Simulation summary

Formula & Symmetry & Method & Formation energy from the elements [eV/atom] \\
\hline
trigonal GaMo$_{3}$Te$_{3}$ & P$\bar{3}$, no. 147 & r2SCAN+rVV10 & -0.21 \\